Calculated properties

Compound  Space group  System  Theory  Remark  Result
alpha-aluminum oxide  -  complex of a Cl-for-O substitution and a Cl-for-O substitution, charge +1, spin 1/2, about C1 symmetry, nucleus: O with 4 Al at 1.80 to 2.01 Å, 1.8 Å from the atom with the most spin  PBEsol on HSE06 geometries  this charge is never the stable one; the sign means little, as η is near 1  quadrupolar coupling constant χ of oxygen-17 -1.53 MHz
monoclinic hafnia  P2₁/c, no. 14  Te-for-O substitution, charge +1, spin 1/2, on the O site with 3 Hf at a mean 2.08 Å, about C1 symmetry, nucleus: O with 3 Hf at 2.04 to 2.29 Å, 2.63 Å from the atom with the most spin  r²SCAN on HSE06 geometries  this charge is never the stable one  quadrupolar coupling constant χ of oxygen-17 -0.55 MHz; net spin within the atom's Voronoi cell 0.105 electrons